Simulation summary

Compound, Space group, System, Method, Remark, "Closest potassium–ruthenium distance, charge state +1 [Å]", "Closest potassium–ruthenium distance, charge state 0 [Å]"
FeSi-type RuSi, P213, interstitial K, HSE, the guest may have taken a host atom's site, 2.44, 2.44